AlPSiS, sheet by r2SCAN (remark: doubtful) → CBM depth below vacuum 4.27 eV
Ga6Te2Se3S (space group Cm), 2D form, layer number N = 1 by revTPSS (remark: doubtful) → CBM depth below vacuum 3.66 eV